r2SCAN+rVV10 predicts that O3 adsorbed on hydroxylated monoclinic ZrO2(-111), with 2.3 terminal OH, 2.3 bridging OH and 2.3 H2O per nm² (coverage 0.75 per nm², intact) has a shortest bond from adsorbate O to surface Zr of 2.39 Å and a largest Δr(O–O) upon adsorption of 0.043 Å.

rev-vdW-DF2 gives O2 adsorbed at the bare (100) facet of ZrN (coverage 0.73 per nm², intact) a shortest bond from adsorbate O to surface Zr of 2.06 Å.